First-principles data

The reaction C4H9S* + H2O → BuSH + OH* at a full inhibitor layer of butanethiol (bound by BuSH + OH* → C4H9S* + H2O; 5.6 per nm²) on Cu₂O(100) with 5.6 bridging OH/nm² (model of native copper oxide) (1.43 nm² cell, gas at 10 Pa) was studied in transition-state theory on optB88-vdW//r2SCAN+rVV10 (remark: r2SCAN+rVV10 missed its lab check on layers' densities and losses), where its Arrhenius activation energy of the reaction from the adsorbed state (250 °C) equals 1.94 eV, its log10 of the rate constant of the reaction from the adsorbed state in s⁻¹ (250 °C) equals -9.0 and its log10 of the reaction probability per collision (250 °C) equals -21.7.
Within r2SCAN-D4//ωB97X-D3(BJ), gaseous FeCpH (name: (cyclopentadienyl)hydridoiron) (remark: not checked against measurements) is found to have a vertical ionization energy of 7.82 eV, an adiabatic ionization energy (the cation is rearranged) of 7.79 eV, a vertical electron affinity of 0.79 eV, an adiabatic electron affinity of 0.84 eV and an anion vertical detachment energy of 0.86 eV.
Within ωB97X-D3(BJ), gaseous BHI⁻ (singlet, anion of: hydridoiodoboron) is found to have a Hirshfeld charge on the B atom of -0.41 e, a Hirshfeld charge on the H atom of -0.14 e and a Hirshfeld charge on the I atom of -0.45 e.
Silicon-site boron next to a copper interstitial defect in alpha-quartz silicon dioxide (charge +1, spin 1/2, about C1 symmetry, nucleus: Cu with 3 O at 1.84 to 2.00 Å and 1 B at 2.53 Å, part of the defect and with the most spin) was studied in HSE, where its net spin on the atom (in its Voronoi cell) equals 0.764 electrons, its net s spin on the atom (in its PAW sphere) equals 0.019 electrons, its net p spin on the atom (in its PAW sphere) equals 0.002 electrons and its net d spin on the atom (in its PAW sphere) equals 0.739 electrons.
Within RPBE//r2SCAN+rVV10, the reaction O-H* + MoF6 → O-MoF5* + HF (first ligand exchange) on hydroxylated α-Al₂O₃ substrate, (0001) face, bridging OH site density 15.3 nm⁻² (1.37 nm² cell) (remark: r2SCAN+rVV10 missed its lab check on barriers) is found to have an activation barrier (from an intermediate) of -0.07 eV, a transition-state energy (relative to the separated reactants) of 0.83 eV, a reverse barrier (from an intermediate) of 0.69 eV and an overall barrier (largest rise from any state to a later one, desorption included) of 0.83 eV.
Within r2SCAN + Kubo-Greenwood on PBEsol geometries, vacancies created by randomly removing Si atoms in trimolybdenum silicide (Mo₃Si) (No. 223) (6.2 per 100 lattice sites, or 25% of the Si sites, atoms at rest, averaged over directions) (remark: not checked against measurements; the extrapolation to zero broadening is over 20% unsure) is found to have a residual resistivity of 45.4 μΩ cm and a residual resistivity per defect concentration of 7.3 μΩ cm per % of sites.
Within rev-vdW-DF2, the reaction CHCHCHC* → CHCHC* + CH* on Ni/Si-terminated NiSi(010) (axes b < a < c) (remark: not checked against measurements; the surface itself rearranges) is found to have a reaction energy (each species adsorbed separately) of 0.11 eV.
Within r2SCAN+rVV10, NF3 adsorbed on bare bixbyite In2O3(111) (coverage 0.56 per nm², intact) (remark: not checked against measurements; at best metastable, as a reacted form is lower in r2SCAN+rVV10) is found to have an adsorption energy (negative if bound) of -0.45 eV.
Within ωB97M-V//ωB97X-D3(BJ), the gas-phase dissociative ionization e⁻ + Mo(O)EtCl → MoOCl + C2H5⁺ + 2 e⁻ (remark: not checked against measurements; a ground state's spin is unsure) is found to have a thermochemical threshold energy at 0 K of 10.66 eV.
Within r2SCAN+rVV10 with HSE06 band edges, arsenic-site copper in arsenic(III) selenide (As₂Se₃) (No. 12) (on the 4i site with 6 Se neighbours at a mean 2.68 Å, with the pure elements as reservoirs) (remark: not checked against measurements) is found to have a formation energy with Fermi level in mid gap of 0.37 eV and a most stable charge with Fermi level in mid gap of -1 e.
a bilayer of α-In2Se3 (fourfold side down) on α-In2Se3 (fourfold side up) midway between AcBbA BcCaB and AcBbA CaAbC stacking (at -4% biaxial strain, sites lettered from the bottom, anions in capitals) was studied in rev-vdW-DF2 (remark: not checked against measurements; a layer's own planes slip at some shifts, so it may keep its form only by symmetry; sensitive to the choice of valence shells), where its energy relative to AcBbA BcCaB stacking equals 15.87 meV per unit cell and its interlayer spacing between the facing atomic planes equals 3.207 Å.
One impact of a neutral 6.8 eV Xe atom on clean (111)-oriented platinum surface (incident at 30° from the normal, on a line that passes 1.53 Å from Pt at the top and 1.72 Å from Pt at the top, slab at 0 K, depths below the host's highest atom, negative above it) was studied in r2SCAN molecular dynamics (remark: one trajectory, not a mean), where its kinetic energy of the projectile (at 122.6 fs) equals 2.47 eV, its kinetic energy of the projectile (at 158.6 fs) equals 2.73 eV, its kinetic energy of the projectile (at 218.6 fs) equals 2.97 eV, its kinetic energy of the projectile (at 248.6 fs) equals 2.98 eV, its kinetic energy of the projectile (at 278.6 fs) equals 2.96 eV and its kinetic energy of the projectile (at 338.6 fs) equals 2.90 eV.
Within RPBE//rev-vdW-DF2, an adlayer of C6H6 on Mo/N-terminated β-Mo2N(001) (1.08 nm² cell) (remark: not checked against measurements; at best metastable in rev-vdW-DF2; a forced packing, past saturation) is found to have a mean adsorption energy per adsorbate (negative if bound) (3.7 per nm²) of 1.13 eV.
A Zn atom (neighbours O at 1.91, 1.94, 1.96 and 2.15 Å; nearest metal Ga at 2.90 Å; 3.14 Å from the defect) at an O vacancy (charge +2; the missing O was bonded to 3 Ga; nearest metals Ga at 2.0 Å, Ga at 2.1 Å, Ga at 2.2 Å, Zn at 2.7 Å and Zn at 3.1 Å) in a-In–Ga–Zn–O with cation ratio In:Ga:Zn = 1:2:1 was studied in r²SCAN (remark: such values missed their lab check; a learned potential made the glass), where its quadrupole coupling C_Q of ⁶⁷Zn equals 27.5 MHz and its field-gradient asymmetry η equals 0.58.
An O atom (neighbours Ga at 1.95 Å (which has 4 O), Zn at 1.99 Å (4 O), Zn at 2.14 Å (4 O), Zn at 2.15 Å (3 O); 2.77 Å from the defect) at an O vacancy holding one H (charge -1; as H on metal; the missing O was bonded to 2 Ga and 2 Zn; nearest metals Ga at 1.8 Å, Zn at 2.6 Å, Zn at 2.8 Å, Zn at 3.3 Å and Zn at 3.4 Å) in a-Ga-Zn-O (cation ratio Ga:Zn = 1:2) was studied in r2SCAN ΔSCF (remark: not checked against measurements; a learned potential made the glass; metals trap two of the electrons, and in HSE06 such forms are almost never as stable as charge +1; includes a lasting rearrangement of the glass; without the cell's charged background, about 0.2 eV higher per unit of positive charge), where its core-level O 1s binding-energy shift (relative to its element's mean in the defect-free film) equals -0.17 eV.
Within HSE, Cl at an interstitial site in amorphous In-Ga-Zn oxide (In:Ga:Zn = 10:1:1 at. ratio) (at a site where it rests at charge -1 as a chloride ion, with Cl bonded to In at 2.49 Å, In at 2.54 Å, Fermi level at the conduction band minimum, against ½Cl2) (remark: a learned potential made the glass; not checked against measurements; one site in one model) is found to have a formation energy (charge -1) of -0.67 eV.
A Si dangling bond (backed by three Si, a centre of the Pb family) near the interface of SiO₂ on strained Si₀.₇₅Ge₀.₂₅(110), lattice-matched in-plane to Si (0.9 Å into the Si0.75Ge0.25 from interface 1, total charge 0, reaction: Si• + HF → Si-F + H) was studied in HSE (remark: one path at one site in one model; the released atom ends up bonded, not free; not checked against measurements), where its energy of the initial state relative to the neutral dangling bond alone and HF in the gas equals 0.11 eV, its energy of the transition state relative to the neutral dangling bond alone and HF in the gas equals 1.17 eV, its energy of the final state relative to the neutral dangling bond alone and HF in the gas equals 0.02 eV and its reaction energy from separated reactants to separated products equals 0.33 eV.
Within one-shot HSE06 on r2SCAN+rVV10 orbitals and geometries, a free-standing (111) film of 5 cation layers cut from monoclinic (P21/c) Hf0.5Zr0.5O2 (Hf and Zr in alternate planes, with 3 HCl taken up on each face per 49 Å² cell) (remark: not checked against measurements; sensitive to the arrangement of H) is found to have a change in ionisation energy from the bare film (from the bulk band edge, mean of both faces) of 1.39 eV.
a substitutional nitrogen impurity (N_O) in an amorphous oxide of In and Ga in the atomic ratio 1:2 (at an O site originally bonded to Ga at 1.81 Å, Ga at 1.86 Å, In at 2.06 Å) was studied in HSE06 (relaxed in HSE06) (remark: a learned potential made the glass; not checked against measurements, and a related check on crystals missed; one site in one model), where its transition level below conduction band (+1/0) equals 1.23 eV, its transition level below conduction band (0/-1) equals 0.73 eV, its transition level above valence band (+1/-1) equals 1.93 eV, its transition level above valence band (+1/0) equals 1.68 eV and its transition level above valence band (0/-1) equals 2.17 eV.
the Y–Ba pair (neutral atoms, isolated) (lowest electronic state found, relative to the separate atoms) was studied in scalar-relativistic LDA (remark: not checked against measurements), where its interaction energy (0.8 Å apart) equals 623.5 eV, its interaction energy (0.9 Å apart) equals 401.8 eV, its interaction energy (1 Å apart) equals 269.3 eV, its interaction energy (1.1 Å apart) equals 184.1 eV, its interaction energy (1.2 Å apart) equals 126.7 eV and its interaction energy (1.3 Å apart) equals 88.03 eV.
the gas-phase dissociative ionization e⁻ + LaCl3(NHMe2) → LaCl3 + HNMe2⁺ + 2 e⁻ was studied in B2GP-PLYP-D3(BJ)//ωB97X-D3(BJ) (remark: not checked against measurements), where its thermochemical threshold energy at 0 K equals 9.73 eV.
Within CCSD(T)//ωB97X-D3(BJ), gaseous TeO2Cl2 (name: dichlorodioxotellurium) is found to have an adiabatic electron affinity of 3.22 eV.
Within r2SCAN on r2SCAN+rVV10 geometries, an O atom (in C2F3O2; bonded to C; accepting 2 H bonds from O) of the adsorbed product of the step OH* + CF3COOH → O2CCF3* + H2O on MgO(111) after surface hydroxylation, with 13.1 OH/nm² in bridging positions (coverage 1.09 per nm²) (remark: the product may have lower forms) is found to have a Bader charge of O (ground state) of -1.19 e.
Within r2SCAN+rVV10, Bi adatom on a freestanding 2H-WSe₂ monolayer is found to have a most stable charge with Fermi level in mid gap of 0.00 e.
H2S adsorbed on 4H-SiC(0001), with one H on each top Si atom (coverage 1.02 per nm², intact) was studied in r2SCAN+rVV10, where its net Bader charge on the adsorbate equals 0.00 e and its vacuum level shift on adsorption equals 0.37 eV.
An F atom (bonded to 2 Mo of the surface; F-surface Mo 2.09 to 2.12 Å; one of 2 alike) of reacted NF3 (split into N (on Mo) and 3 × F (on Mo)) on Mo(110), with half a layer of O in threefold hollows (2×1) (coverage 0.89 per nm²) was studied in RPBE ΔSCF on r2SCAN+rVV10 geometries (remark: its lab check passed, but had no case like this; other products may be lower), where its core-level F 1s binding energy (from the Fermi level, calibrated to one measured line) equals 683.80 eV.
HfCl4 adsorbed on a full inhibitor layer of acetic acid (bound by AcOH + OH* → C2H3O2* + H2O; 3.4 per nm²), less one molecule per cell, on amorphous WO₃ with an OH density of 4.1 nm⁻², as a model of native W oxide (1.46 nm² cell, gas at 10 Pa) was studied in transition-state theory on r2SCAN+rVV10 (remark: not checked against measurements; a structure isn't fully relaxed; one patch of a glass that a learned potential made; with estimated vibrations), where its log10 of the equilibrium fractional coverage by the intact molecule, ignoring reactions (250 °C) equals -0.1.
A C atom (in C12H33HfN4; bonded to 2 H, N and C; one of 4 alike) of reacted Hf(NEtMe)4 (turned into C12H33HfN4 (with H from the slab, on O and Zr)) on hydroxylated (-111) surface of monoclinic ZrO₂ with 4.5 bridging OH groups per nm² (coverage 0.75 per nm²) was studied in r2SCAN ΔSCF on r2SCAN+rVV10 geometries (remark: not checked against measurements; other products may be lower), where its core-level C 1s binding-energy shift (relative to C bonded to 2 H, N and C in gaseous Hf(NEtMe)4) equals -0.43 eV, its initial-state part of the C 1s shift (relative to C bonded to 2 H, N and C in gaseous Hf(NEtMe)4) equals 0.50 eV and its final-state (screening) part of the C 1s shift (relative to C bonded to 2 H, N and C in gaseous Hf(NEtMe)4) equals -0.93 eV.
gaseous ScEtCl2⁺ (doublet, cation of: dichloro(ethyl)scandium) was studied in ωB97X-D3(BJ), where its Hirshfeld charge on the Sc atom equals 0.79 e, its Hirshfeld charge on the ethyl ligand equals 0.47 e, its Hirshfeld charge on each Cl atom equals -0.13 e, its Hirshfeld spin population on the Sc atom equals 0.17, its Hirshfeld spin population on the ethyl ligand equals 0.83 and its Hirshfeld spin population on each Cl atom equals 0.00.
Within optB88-vdW//rev-vdW-DF2, the reaction Ir(Cp)* + O* → Ir* + cyclo[CH(O)CHCHCHCH]* on Ir(211) (remark: the same calculation in rev-vdW-DF2 missed its lab check; the saddle is only one stage's, and another may be higher; a much lower path may exist; DFT didn't follow the whole path) is found to have an activation barrier from the separately adsorbed reactants of 2.18 eV.
Sc-doped wurtzite GaN with Sc on 50% of cation sites ((0001) film at -1% biaxial strain, one quasi-random Ga24Sc24N48 cell, uniform polarization reversal through the layered hexagonal structure) was studied in GGA-PBEsol (remark: the same calculation in r2SCAN+rVV10 missed its lab check; real films switch at far lower fields), where its intrinsic coercive field from the path's steepest slope (forward) equals 17.5 MV/cm and its intrinsic coercive field from the path's steepest slope (backward) equals 17.3 MV/cm.
Within transition-state theory with Eckart tunneling on r2SCAN-D4//ωB97X-D3(BJ), the gas-phase oxidative addition Ru(dmbd)(CO)2 + Si2H6 → Ru(SiH3)2(dmbd)(CO)2 (dmbd: 2,3-dimethylbutadiene) (remark: the same calculation in ωB97M-V missed its lab check on rates; overstated, as the saddle lies below the reactants; may be far slower at low pressure; another path may be far faster) is found to have a log10 of the rate constant in cm³ molecule⁻¹ s⁻¹ (100 °C, high-pressure limit) of -12.1, a log10 of the rate constant in cm³ molecule⁻¹ s⁻¹ (200 °C, high-pressure limit) of -12.8, a log10 of the rate constant in cm³ molecule⁻¹ s⁻¹ (300 °C, high-pressure limit) of -13.2 and a log10 of the rate constant in cm³ molecule⁻¹ s⁻¹ (400 °C, high-pressure limit) of -13.5.